Simulation summary

solid C2H8GeO (SMILES CO[CH2][GeH3]), molecular crystal, space group Pna21, 8 formula units per primitive cell, hypothetical packing copied from the Si analogue; rev-vdW-DF2 (remark: this method missed its lab check on differences between like compounds; this functional's sublimation energies depend on the pseudopotentials); static sublimation energy (no vibrations): 46.4 kJ/mol; sublimation enthalpy at 298 K (estimated as the static energy minus 2RT): 41.4 kJ/mol; energy to separate the crystal into unrelaxed molecules: 47.1 kJ/mol; energy change of a free molecule on relaxing from its shape in the crystal: -0.8 kJ/mol
solid Ru(C18H24) (C18H24 has SMILES CC(C)C(c1ccc[cH-]1)C([c-]1cccc1)C(C)C), molecular crystal, space group P21, 2 formula units per primitive cell; PBE0-D4//rev-vdW-DF2 (remark: the same calculation in rev-vdW-DF2 missed its lab check on differences between like compounds); static sublimation energy (no vibrations): 105.2 kJ/mol; sublimation enthalpy at 298 K (estimated as the static energy minus 2RT): 100.2 kJ/mol; D4 dispersion part of the static sublimation energy: 115.5 kJ/mol
solid C4H9F3Ge (SMILES [CH3][Ge]([CH3])([CH3])[C](F)(F)F), molecular crystal, space group P21/m, 2 formula units per primitive cell, hypothetical packing copied from the Si analogue; PBE0-D4//rev-vdW-DF2 (remark: the same calculation in rev-vdW-DF2 missed its lab check on differences between like compounds); static sublimation energy (no vibrations): 49.7 kJ/mol; sublimation enthalpy at 298 K: 44.4 kJ/mol; D4 dispersion part of the static sublimation energy: 46.8 kJ/mol
solid Rh(cod)(C5H6B) (C5H6B has SMILES B1C=CC=C[CH-]1), ordered model of a disordered molecular solid, P21/c symmetry, primitive-cell Z = 4; rev-vdW-DF2 (remark: this method missed its lab check on differences between like compounds; the crystal's bond lengths may be wrong, to judge by measurements; this functional's sublimation energies depend on the pseudopotentials); static sublimation energy (no vibrations): 103.1 kJ/mol; sublimation enthalpy at 298 K (estimated as the static energy minus 2RT): 98.1 kJ/mol; energy to separate the crystal into unrelaxed molecules: 105.5 kJ/mol; energy change of a free molecule on relaxing from its shape in the crystal: -2.4 kJ/mol
sublimation Sm(C2H12B2N)3(s) → Sm(C2H12B2N)3(g) (C2H12B2N has SMILES [BH3-][N+]([BH3-])(C)C), infinite chains, sp. gr. P21/c, primitive cell containing 4 f.u.; r²SCAN-D4//rev-vdW-DF2 (remark: the same calculation in rev-vdW-DF2 missed its lab check on differences between like compounds); static sublimation energy (no vibrations): 115.1 kJ/mol; sublimation enthalpy at 298 K (estimated as the static energy minus 2RT): 110.1 kJ/mol; D4 dispersion part of the static sublimation energy: 72.2 kJ/mol
the sublimation Cu3(C5ClF6N2)3(s) → Cu3(C5ClF6N2)3(g) (C5ClF6N2 has SMILES FC(F)(F)c1n[n-]c(C(F)(F)F)c1Cl), molecular crystal, space group P-1, 2 formula units per primitive cell, an ordered model of a disordered crystal; rev-vdW-DF2 (remark: this method missed its lab check on differences between like compounds; this functional's sublimation energies depend on the pseudopotentials); static sublimation energy (no vibrations): 170.9 kJ/mol; sublimation enthalpy at 298 K (estimated as the static energy minus 2RT): 165.9 kJ/mol; energy to separate the crystal into unrelaxed molecules: 175.7 kJ/mol; energy change of a free molecule on relaxing from its shape in the crystal: -4.8 kJ/mol
sublimation Ga2(C6H12NO)2(Me)4(s) → Ga2(C6H12NO)2(Me)4(g) (C6H12NO has SMILES CC([O-])=NC(C)(C)C), molecular crystal, space group P-1, hypothetical packing copied from the Al analogue; rev-vdW-DF2 (remark: this method missed its lab check on differences between like compounds; a free molecule has an imaginary mode; this functional's sublimation energies depend on the pseudopotentials); static sublimation energy (no vibrations): 123.9 kJ/mol; sublimation enthalpy at 298 K: 116.8 kJ/mol; energy to separate the crystal into unrelaxed molecules: 130.2 kJ/mol; energy change of a free molecule on relaxing from its shape in the crystal: -6.2 kJ/mol
solid Al(C17H30N3)(Me)2 (C17H30N3 has SMILES C1CCC(N=C([N-]C2CCCCC2)N2CCCC2)CC1), molecular crystal, space group Pbcn, 4 formula units per primitive cell; r²SCAN-D4//rev-vdW-DF2 (remark: the same calculation in rev-vdW-DF2 missed its lab check on differences between like compounds); static sublimation energy (no vibrations): 126.4 kJ/mol; sublimation enthalpy at 298 K (estimated as the static energy minus 2RT): 121.4 kJ/mol; D4 dispersion part of the static sublimation energy: 87.5 kJ/mol
solid Ti(C5Me5)(C5H12NO)(Me)2 (C5H12NO has SMILES CN([O-])C(C)(C)C), 4 formula units per primitive cell of the P21/c molecular crystal; rev-vdW-DF2 (remark: this method missed its lab check on differences between like compounds; this functional's sublimation energies depend on the pseudopotentials); static sublimation energy (no vibrations): 119.4 kJ/mol; sublimation enthalpy at 298 K (estimated as the static energy minus 2RT): 114.5 kJ/mol; energy to separate the crystal into unrelaxed molecules: 124.5 kJ/mol; energy change of a free molecule on relaxing from its shape in the crystal: -5.0 kJ/mol
solid Cu(C8H5F3NO)2 (C8H5F3NO has SMILES [O-]C(=Cc1ccccn1)C(F)(F)F), 2 formula units per primitive cell of the P-1 molecular crystal; r²SCAN+rVV10//rev-vdW-DF2 (remark: the same calculation in rev-vdW-DF2 missed its lab check on differences between like compounds); static sublimation energy (no vibrations): 164.9 kJ/mol; sublimation enthalpy at 298 K: 160.8 kJ/mol
solid Zr(C9H18N2O)2 (C9H18N2O has SMILES CC1(C)C[N-]CCOCC[N-]C1), 4 formula units per primitive cell of the P21/c molecular crystal; PBE0-D4//rev-vdW-DF2 (remark: the same calculation in rev-vdW-DF2 missed its lab check on differences between like compounds); static sublimation energy (no vibrations): 116.3 kJ/mol; sublimation enthalpy at 298 K (estimated as the static energy minus 2RT): 111.4 kJ/mol; D4 dispersion part of the static sublimation energy: 132.9 kJ/mol
sublimation 1/2 In2(C7H10F6NO2)2(Me)4(s) → InC9F6H16NO2(g) (C7H10F6NO2 has SMILES COCCNCC([O-])(C(F)(F)F)C(F)(F)F), 2 formula units per primitive cell of the P21/c molecular crystal; rev-vdW-DF2 (remark: this method missed its lab check on differences between like compounds; this functional's sublimation energies depend on the pseudopotentials); static sublimation energy (no vibrations): 134.9 kJ/mol; sublimation enthalpy at 298 K: 127.7 kJ/mol
sublimation 1/2 Mg2(dmamp)2(acac)2(s) → MgC11H21NO3(g), 1 formula unit per primitive cell of the P-1 molecular crystal; rev-vdW-DF2 (remark: this method missed its lab check on differences between like compounds; this functional's sublimation energies depend on the pseudopotentials); static sublimation energy (no vibrations): 190.5 kJ/mol; sublimation enthalpy at 298 K: 184.8 kJ/mol
sublimation 1/2 In2(C2H6NO)2(Me)4(s) → InC4H12NO(g) (C2H6NO has SMILES CN(C)[O-]), molecular solid, space group: P21/c, formula units per primitive cell: 2, packing: hypothetical, from the Ga analog; r²SCAN-D4//rev-vdW-DF2 (remark: the same calculation in rev-vdW-DF2 missed its lab check on differences between like compounds; the real compound may be bridged, and far less volatile); static sublimation energy (no vibrations): 129.4 kJ/mol; sublimation enthalpy at 298 K: 122.9 kJ/mol
solid Sn(C5H4NSe)2(Me)2 (C5H4NSe has SMILES [Se-]c1ccccn1), molecular crystal, space group Pna21, 8 formula units per primitive cell; r²SCAN+rVV10//rev-vdW-DF2 (remark: the same calculation in rev-vdW-DF2 missed its lab check on differences between like compounds); static sublimation energy (no vibrations): 131.5 kJ/mol; sublimation enthalpy at 298 K (estimated as the static energy minus 2RT): 126.6 kJ/mol
ZnCl2(s) → ZnCl2(g), framework structure, space group I-42d, 2 formula units per primitive cell; rev-vdW-DF2 (remark: this method missed its lab check on differences between like compounds; this functional's sublimation energies depend on the pseudopotentials); static sublimation energy (no vibrations): 130.8 kJ/mol; sublimation enthalpy at 298 K: 127.4 kJ/mol
solid Ir(nbd)(C5H5), molecular crystal, SG C2/c, 8 f.u./primitive cell, hypothetical packing from the Co analog, disordered structure modeled as ordered; r²SCAN-D4//rev-vdW-DF2 (remark: the same calculation in rev-vdW-DF2 missed its lab check on differences between like compounds); static sublimation energy (no vibrations): 89.9 kJ/mol; sublimation enthalpy at 298 K (estimated as the static energy minus 2RT): 84.9 kJ/mol; D4 dispersion part of the static sublimation energy: 59.9 kJ/mol
solid Hf(C5Me5)(C6H13N2)(Me)2 (C6H13N2 has SMILES CCN=C(C)[N-]CC), molecular P212121 phase with a 4-formula-unit primitive cell; PBE0-D4//rev-vdW-DF2 (remark: the same calculation in rev-vdW-DF2 missed its lab check on differences between like compounds); static sublimation energy (no vibrations): 99.8 kJ/mol; sublimation enthalpy at 298 K (estimated as the static energy minus 2RT): 94.8 kJ/mol; D4 dispersion part of the static sublimation energy: 110.0 kJ/mol
solid Ta(dmamp)2(NtBu)Cl, 4 formula units per primitive cell of the P21/c molecular crystal; r²SCAN+rVV10//rev-vdW-DF2 (remark: the same calculation in rev-vdW-DF2 missed its lab check on differences between like compounds); static sublimation energy (no vibrations): 129.1 kJ/mol; sublimation enthalpy at 298 K (estimated as the static energy minus 2RT): 124.2 kJ/mol
solid In(C9H11F6N2O)(Me)2 (C9H11F6N2O has SMILES CN(C)CCN=C(C=C([O-])C(F)(F)F)C(F)(F)F), ordered model of a disordered molecular solid, P21/c symmetry, primitive-cell Z = 4; rev-vdW-DF2 (remark: this method missed its lab check on differences between like compounds; this functional's sublimation energies depend on the pseudopotentials); static sublimation energy (no vibrations): 110.2 kJ/mol; sublimation enthalpy at 298 K: 104.4 kJ/mol; energy to separate the crystal into unrelaxed molecules: 117.6 kJ/mol; energy change of a free molecule on relaxing from its shape in the crystal: -7.4 kJ/mol
solid Ba(C13H22N)2 (C13H22N has SMILES Cc1c(C)c(CCN(C)C)[c-](C)c1C), molecular crystal, space group R-3c, 6 formula units per primitive cell; PBE0-D4//rev-vdW-DF2 (remark: the same calculation in rev-vdW-DF2 missed its lab check on differences between like compounds); static sublimation energy (no vibrations): 134.4 kJ/mol; sublimation enthalpy at 298 K (estimated as the static energy minus 2RT): 129.5 kJ/mol; D4 dispersion part of the static sublimation energy: 140.4 kJ/mol
solid Ru(C5H4Cl)(C5H5) (C5H4Cl has SMILES Clc1cc[cH-]c1), molecular crystal, SG P21/c, 8 f.u./primitive cell, hypothetical packing from the Fe analog, disordered structure modeled as ordered; r²SCAN+rVV10//rev-vdW-DF2 (remark: the same calculation in rev-vdW-DF2 missed its lab check on differences between like compounds); static sublimation energy (no vibrations): 93.0 kJ/mol; sublimation enthalpy at 298 K (estimated as the static energy minus 2RT): 88.0 kJ/mol
the sublimation 1/4 Zn4(C6H10NO2)4(Me)4(s) → ZnC7H13NO2(g) (C6H10NO2 has SMILES O=C([O-])N1CCCCC1), molecular crystal, space group P42/n, 2 formula units per primitive cell; r²SCAN-D4//rev-vdW-DF2 (remark: the same calculation in rev-vdW-DF2 missed its lab check on differences between like compounds); static sublimation energy (no vibrations): 143.4 kJ/mol; sublimation enthalpy at 298 K (estimated as the static energy minus 2RT): 138.4 kJ/mol
Ta4Cl16F4(s) → Ta4Cl16F4(g), 1 formula unit per primitive cell of the I-4 molecular crystal; rev-vdW-DF2 (remark: this method missed its lab check on differences between like compounds; this functional's sublimation energies depend on the pseudopotentials); static sublimation energy (no vibrations): 147.2 kJ/mol; sublimation enthalpy at 298 K: 142.2 kJ/mol; energy to separate the crystal into unrelaxed molecules: 152.0 kJ/mol; energy change of a free molecule on relaxing from its shape in the crystal: -4.7 kJ/mol
solid Bi(C7H14NS2)3 (C7H14NS2 has SMILES CCCCN(CC)C(=S)[S-]), 2 formula units per primitive cell of the P-1 molecular crystal; PBE0-D4//rev-vdW-DF2 (remark: the same calculation in rev-vdW-DF2 missed its lab check on differences between like compounds); static sublimation energy (no vibrations): 234.1 kJ/mol; sublimation enthalpy at 298 K (estimated as the static energy minus 2RT): 229.2 kJ/mol; D4 dispersion part of the static sublimation energy: 217.9 kJ/mol
solid In(C6H13O)3(C7H10N2) (C6H13O has SMILES CCC(C)([O-])CC, C7H10N2 has SMILES CN(C)c1ccncc1), 4 formula units per primitive cell of the P21/c molecular crystal; PBE0-D4//rev-vdW-DF2 (remark: the same calculation in rev-vdW-DF2 missed its lab check on differences between like compounds); static sublimation energy (no vibrations): 169.9 kJ/mol; sublimation enthalpy at 298 K (estimated as the static energy minus 2RT): 164.9 kJ/mol; D4 dispersion part of the static sublimation energy: 176.5 kJ/mol
sublimation 1/2 Cu2(C7H12N3)2(s) → CuC7H12N3(g) (C7H12N3 has SMILES C1CN=C2[N-]CCCN2C1), 2 formula units per primitive cell of the P21/c molecular crystal; r²SCAN+rVV10//rev-vdW-DF2 (remark: the same calculation in rev-vdW-DF2 missed its lab check on differences between like compounds); static sublimation energy (no vibrations): 334.8 kJ/mol; sublimation enthalpy at 298 K: 328.4 kJ/mol
sublimation Cu2(C9H18N2)2(OtBu)2(s) → Cu2(C9H18N2)2(OtBu)2(g) (C9H18N2 has SMILES CC(C)N1[C-]=[N+](C(C)C)CC1), 2 formula units per primitive cell of the P21/c molecular crystal; rev-vdW-DF2 (remark: this method missed its lab check on differences between like compounds; this functional's sublimation energies depend on the pseudopotentials); static sublimation energy (no vibrations): 183.9 kJ/mol; sublimation enthalpy at 298 K (estimated as the static energy minus 2RT): 179.0 kJ/mol; energy to separate the crystal into unrelaxed molecules: 192.2 kJ/mol; energy change of a free molecule on relaxing from its shape in the crystal: -8.3 kJ/mol
solid Co(acac)(tfac)2, molecular P212121 phase with a 4-formula-unit primitive cell; r²SCAN+rVV10//rev-vdW-DF2 (remark: the same calculation in rev-vdW-DF2 missed its lab check on differences between like compounds); static sublimation energy (no vibrations): 145.7 kJ/mol; sublimation enthalpy at 298 K (estimated as the static energy minus 2RT): 140.8 kJ/mol
sublimation Al2(NMe2)4(Me)2(s) → Al2(NMe2)4(Me)2(g), molecular crystal, SG P21/c, 4 f.u./primitive cell, hypothetical packing from the Ga analog, disordered structure modeled as ordered; r²SCAN-D4//rev-vdW-DF2 (remark: the same calculation in rev-vdW-DF2 missed its lab check on differences between like compounds); static sublimation energy (no vibrations): 96.8 kJ/mol; sublimation enthalpy at 298 K (estimated as the static energy minus 2RT): 91.8 kJ/mol; D4 dispersion part of the static sublimation energy: 63.5 kJ/mol
sublimation 1/2 Ga2(C2H7N2)2(Me)4(s) → GaC4H13N2(g) (C2H7N2 has SMILES CN(C)[NH-]), 1 formula unit per primitive cell of the P-1 molecular crystal; r²SCAN+rVV10//rev-vdW-DF2 (remark: the same calculation in rev-vdW-DF2 missed its lab check on differences between like compounds); static sublimation energy (no vibrations): 151.9 kJ/mol; sublimation enthalpy at 298 K: 144.2 kJ/mol
solid Os(C7H10)(C6H6) (C7H10 has SMILES CC1=CCCC=C1), molecular crystal, space group P212121, 4 formula units per primitive cell, hypothetical packing copied from the Ru analogue; PBE0-D4//rev-vdW-DF2 (remark: the same calculation in rev-vdW-DF2 missed its lab check on differences between like compounds); static sublimation energy (no vibrations): 92.8 kJ/mol; sublimation enthalpy at 298 K (estimated as the static energy minus 2RT): 87.9 kJ/mol; D4 dispersion part of the static sublimation energy: 101.9 kJ/mol